First-principles data

With SevenNet-0 (machine-learned potential), we obtain for Ca2Sc2O5 [P4/mmm, no. 123] an average volume per atom of 14 Å3/atom.